Computed values

PbZn3S4 in P-43m was studied in GGA-PBEsol (remark: without LO-TO splitting), where its highest zone-center phonon frequency equals 298 cm-1.

Within HSE06, tetragonal WRh2Al in P4/mmm (remark: without LO-TO splitting) is found to have a highest zone-center phonon frequency of 356 cm-1.

Within GGA-PBEsol, tetragonal NdIrSi3 in I4mm (on the lattice of NdCoSi3) (remark: without LO-TO splitting) is found to have a highest zone-center phonon frequency of 470 cm-1.

monoclinic AcLaTl2Se2S2 in P2/m (+2.25% shear strain between [010] and [100]) was studied in GGA-PBEsol (remark: without LO-TO splitting), where its highest zone-center phonon frequency equals 223 cm-1.